Within GW (G0W0 from PBE), LiCoOSe in R3m is found to have a calculated bandgap of 1.03 eV.
trigonal In<sub>3</sub>Ga<sub>3</sub>P<sub>5</sub>As in #156 was studied in DFT (r2SCAN), where its calculated bandgap equals 0.48 eV.